compound  symmetry  method  density of states within about 0.2 eV of the Fermi energy [states/eV per atom]
NiAu₈  I4/mmm  DFT-LDA  0.392